| Formula | Symmetry | Case | Method | Theoretical direct gap E_g,dir [eV] | measured |
|---|---|---|---|---|---|
| AgInTe₂ | I4̄2m | (110) in-plane biaxial strain of -1% | DD-r²SCANH | 1.923 | unstrained AgInTe2 (I-42d): smallest direct gap = 1.12 eV (300 K, absorption) |
| BaBi | P6̄2m | - | HSE06 | 0.883 | - |